{"formula": "chlorinated α-Al2O3(0001), with 5.1 terminal Cl and 5.1 bridging OH per nm²", "case": "etch step *AlCl + *O + HF(g) + H2O(g) → *AlCl-F + *O-H + H2O(g) (HF splitting its H-F bond over AlCl and O, with H2O as the proton's relay), 1.37 nm² cell", "xc": "r2SCAN+rVV10", "remark": "the saddle covers only a later part of the step; charges from the smooth valence density", "Bader charge on the reacting Al in the TS [e]": 2.49, "Bader charge on the reacting F in the TS [e]": -0.84}